Computed values

1. K2MnSe2 (Ibam): r2SCAN+rVV10 bulk modulus K 26 GPa
2. NiMo4SiB2 (I4/mcm): r2SCAN shear modulus 113.3 GPa, E 299 GPa